DFT results

According to PET-OMAD-S (machine-learned potential), a neutral missing tin atom (V(Sn)) (site 1 of 2) in Si₂SnGe (space group Pmm2, orthorhombic) (relative to the pure elements, supercell of 24 atoms) has a formation enthalpy of 1.69 eV.
According to PBE+D3(BJ), a neutral missing selenium atom (V(Se)) (next to 3 W) in WMoSe₄ (space group P-6m2, hexagonal) (24-atom supercell at +0.75% equibiaxial strain parallel to (0001), pure elements as reservoirs) has a formation enthalpy of 3.34 eV.
At the GGA-PBEsol level, a neutral hydrogen interstitial defect (Hᵢ) in LaAu (space group Cmcm, orthorhombic) (biaxially strained by -0.5% in the (001) plane, supercell of 24 atoms, lanthanum-rich) shows a formation enthalpy of -0.62 eV.
At the GGA-PBE level, a neutral Ag vacancy in Ta2AgAl5 (space group P4/mmm) (32-atom cell, from the pure elements) shows a formation enthalpy of 0.69 eV.
According to DFT-LDA, a neutral Ga-on-Al antisite in GaAlO3 (space group R-3) (40-atom cell, from the pure elements) (remark: doubtful: it includes the strain energy of another functional's geometry) has a formation enthalpy of 3.15 eV.
At the GGA-PBEsol level, a neutral sulfur interstitial (Sᵢ) in Al₄GeSiS₁₀ (space group Pmn2₁, orthorhombic) (relative to the pure elements, supercell of 32 atoms) (remark: doubtful: it includes the strain energy of another functional's geometry) shows a formation enthalpy of 0.32 eV.
According to PET-OMat-S (machine-learned potential), a neutral Li interstitial in GeSi3O8 (space group Cmmm) (24-atom cell, from the pure elements) has a formation enthalpy of 1.36 eV.
According to MACE-MPA-0+D3(BJ) (machine-learned potential), a neutral N vacancy (next to 6 Sc) in Sc2GaN3 (space group P-3m1) (under -0.5% of biaxial strain in the (0001) plane ({111} on the underlying cubic axes), 24-atom cell, from the pure elements) has a formation enthalpy of 4.29 eV.
At the GGA-PBE level, a neutral missing nitrogen atom (V(N)) (next to 2 Al and 2 In) in In₂AlN₃ (space group Cmc2₁, orthorhombic) (relative to the pure elements, supercell of 24 atoms) shows a formation enthalpy of 2.76 eV.
According to GGA-PBE, a neutral missing nitrogen atom (V(N)) in In₂PN (space group P-4m2, tetragonal) (relative to the pure elements, supercell of 32 atoms) has a formation enthalpy of 0.45 eV.
According to revPBE+D3(BJ), a neutral missing tin atom (V(Sn)) (next to 4 Sn) in Ge₂Sn₃ (space group C2/m, monoclinic) (30-atom supercell, Sn-rich conditions) (remark: doubtful: it includes the strain energy of another functional's geometry) has a formation enthalpy of 1.17 eV.
According to optB88-vdW, a neutral indium-on-aluminum antisite (In(Al)) (site 1 of 2) in InGaAl₂O₆ (space group Cm, monoclinic) (relative to the pure elements, supercell of 30 atoms) (remark: doubtful: it includes the strain energy of another functional's geometry) has a formation enthalpy of 5.10 eV.
At the r2SCAN+D3(BJ) level, a neutral selenium interstitial (Seᵢ) in WMoSSe₃ (space group Cm, monoclinic) (relative to the pure elements, supercell of 24 atoms) (remark: doubtful: it includes the strain energy of another functional's geometry) shows a formation enthalpy of 3.72 eV.
According to PET-OMat-S (machine-learned potential), a neutral indium-on-magnesium antisite (In(Mg)) in MgInAlO₄ (space group R3m, rhombohedral) (relative to the pure elements, supercell of 28 atoms) has a formation enthalpy of 4.24 eV.
According to rev-vdW-DF2, a neutral missing tantalum atom (V(Ta)) (site 2 of 5) in Ta₅NbC₃ (space group P1, triclinic) (relative to the pure elements, supercell of 36 atoms) (remark: doubtful: it includes the strain energy of another functional's geometry) has a formation enthalpy of 5.56 eV.
According to PET-OMat-S (machine-learned potential), a neutral Pb-on-Te antisite (site 2 of 2) in Pb2SeTe (space group P-1) (24-atom cell, from the pure elements) has a formation enthalpy of 2.23 eV.